First-principles data

dissociation of gaseous PF2Br⁺ into PFBr and F⁺ / ωB97M-V//ωB97X-D3(BJ) (remark: not checked against measurements) / E_diss at 0 K: 12.30 eV
gas-phase dissociation IrMeCl⁻ (rearranged) → IrCl + CH3⁻ / ωB97M-V//ωB97X-D3(BJ) (remark: not checked against measurements; unsure, as CCSD(T) disagrees; includes a large, rough spin-orbit shift; a ground state's spin is unsure) / E_diss at 0 K: 4.78 eV
gas-phase dissociation ZnEt(iPr)⁺ → Zn(iPr) + C2H5⁺ / ωB97M-V//ωB97X-D3(BJ) (remark: not checked against measurements) / E_diss at 0 K: 2.87 eV
gas-phase dissociation ZrEtCl3⁺ → ZrEtCl2 + Cl⁺ / ωB97M-V//ωB97X-D3(BJ) (remark: not checked against measurements) / E_diss at 0 K: 9.08 eV
loss of O⁻ from gaseous MoO2I⁻ to give MoOI / ωB97M-V//ωB97X-D3(BJ) (remark: not checked against measurements; unsure, as CCSD(T) disagrees) / E_diss at 0 K: 7.37 eV
the gas-phase dissociation AlH(OSiH3)⁻ → Al(OSiH3) + H⁻ / ωB97M-V//ωB97X-D3(BJ) (remark: not checked against measurements) / E_diss at 0 K: 1.92 eV
rearranged CFBrI2⁺ → CFI2 + Br⁺ (gas phase) / ωB97M-V//ωB97X-D3(BJ) (remark: not checked against measurements) / E_diss at 0 K: 4.82 eV
gas-phase dissociation SiF2(NEtMe)⁻ → SiF2⁻ + NEtMe / ωB97M-V//ωB97X-D3(BJ) (remark: not checked against measurements) / E_diss at 0 K: 3.52 eV
the gas-phase dissociation GaCl2I⁺ → GaClI + Cl⁺ / ωB97M-V//ωB97X-D3(BJ) (remark: not checked against measurements) / E_diss at 0 K: 7.21 eV
the gas-phase dissociation Ru(EtCp)Me(CO)⁻ → Ru(EtCp)(CO) + CH3⁻ / ωB97M-V//ωB97X-D3(BJ) (remark: not checked against measurements) / E_diss at 0 K: 3.74 eV
gas-phase dissociation InH2Me⁺ → InH2⁺ + CH3 / ωB97M-V//ωB97X-D3(BJ) (remark: not checked against measurements) / E_diss at 0 K: 0.69 eV
dissociation of gaseous BiF4⁺ into BiF3 and F⁺ / ωB97M-V//ωB97X-D3(BJ) (remark: not checked against measurements; unsure, as CCSD(T) disagrees) / E_diss at 0 K: 7.06 eV
gas-phase dissociation Hf(MeCp)Me⁺ → Hf(MeCp) + CH3⁺ / ωB97M-V//ωB97X-D3(BJ) (remark: not checked against measurements) / E_diss at 0 K: 6.90 eV
gas-phase dissociation AlMeEt⁺ → AlEt⁺ + CH3 / ωB97M-V//ωB97X-D3(BJ) (remark: not checked against measurements) / E_diss at 0 K: 3.29 eV
the gas-phase dissociation SiF2(OSiMe3)⁻ → SiF2 + OSiMe3⁻ / ωB97M-V//ωB97X-D3(BJ) (remark: not checked against measurements) / E_diss at 0 K: 2.82 eV
the gas-phase dissociation ZrF4(CO)⁻ → ZrF3(CO) + F⁻ / ωB97M-V//ωB97X-D3(BJ) (remark: not checked against measurements) / E_diss at 0 K: 4.24 eV
reaction Ni(CO)2(PH3)⁺(g) → Ni(CO)(PH3)(g) + CO⁺(g) / ωB97M-V//ωB97X-D3(BJ) (remark: not checked against measurements; unsure, as CCSD(T) disagrees; the double hybrid and the other functionals disagree) / E_diss at 0 K: 8.68 eV
gas-phase dissociation HfCp2(NH2)⁺ → HfCp(NH2) + Cp⁺ / ωB97M-V//ωB97X-D3(BJ) (remark: not checked against measurements; spin-contaminated) / E_diss at 0 K: 7.67 eV
gas-phase dissociation ZnEt(NEt2)⁺ → Zn(NEt2) + C2H5⁺ / ωB97M-V//ωB97X-D3(BJ) (remark: not checked against measurements) / E_diss at 0 K: 3.91 eV
gas-phase dissociation Ge(NMe2)⁺ → Ge + NMe2⁺ / ωB97M-V//ωB97X-D3(BJ) (remark: not checked against measurements; an atom's spin-orbit lowering may be too small; a ground state's spin is unsure; the ion is taken intact, though it has a lower isomer) / E_diss at 0 K: 5.56 eV
the gas-phase dissociation HfCl3(SMe)⁺ → HfCl3 + SMe⁺ / ωB97M-V//ωB97X-D3(BJ) (remark: not checked against measurements) / E_diss at 0 K: 3.82 eV
gas-phase dissociation W(NtBu)2(NMe2)⁻ → W(NtBu)(NMe2) + NtBu⁻ / ωB97M-V//ωB97X-D3(BJ) (remark: not checked against measurements; a ground state's spin is unsure) / E_diss at 0 K: 6.77 eV
gas-phase dissociation GaHEt⁻ → GaH + C2H5⁻ / ωB97M-V//ωB97X-D3(BJ) (remark: not checked against measurements) / E_diss at 0 K: 2.54 eV
the gas-phase dissociation YMe⁺ → Y + CH3⁺ / ωB97M-V//ωB97X-D3(BJ) (remark: not checked against measurements; an atom's spin-orbit lowering may be too small) / E_diss at 0 K: 6.40 eV
loss of O⁻ from gaseous BrO2⁻ to give BrO / ωB97M-V//ωB97X-D3(BJ) (remark: not checked against measurements) / E_diss at 0 K: 2.96 eV
gas-phase dissociation Ti(NH2)2(NMe2)⁻ → Ti(NH2)(NMe2) + NH2⁻ / ωB97M-V//ωB97X-D3(BJ) (remark: not checked against measurements; a ground state's spin is unsure; spin-contaminated; a structure keeps a stray imaginary mode; the ion is at best metastable) / E_diss at 0 K: 3.36 eV
gas-phase dissociation ZnCl(hfac)⁺ → ZnCl⁺ + hfac, hfac: hexafluoroacetylacetonato / ωB97M-V//ωB97X-D3(BJ) (remark: not checked against measurements) / E_diss at 0 K: 3.12 eV
gas-phase dissociation GeCl3(dmae)⁻ (rearranged) → GeCl3 + dmae⁻, dmae: 2-dimethylaminoethoxo / ωB97M-V//ωB97X-D3(BJ) (remark: not checked against measurements) / E_diss at 0 K: 3.57 eV
loss of O⁻ from gaseous CrO(OH)⁻ to give Cr(OH) / ωB97M-V//ωB97X-D3(BJ) (remark: not checked against measurements; unsure, as CCSD(T) disagrees) / E_diss at 0 K: 4.81 eV
CBrI2⁻ formation by gas-phase elimination of atomic Br from CBr2I2⁻ / ωB97M-V//ωB97X-D3(BJ) (remark: not checked against measurements) / E_diss at 0 K: 1.69 eV
rearranged H2CN⁺ → CH2 + N⁺ (gas phase), parent molecule: methaniminyl radical / ωB97M-V//ωB97X-D3(BJ) (remark: not checked against measurements) / E_diss at 0 K: 13.63 eV
the gas-phase dissociation VO(OMe)⁺ → VO + OCH3⁺ (rearranged) / ωB97M-V//ωB97X-D3(BJ) (remark: not checked against measurements; unsure, as CCSD(T) disagrees) / E_diss at 0 K: 3.38 eV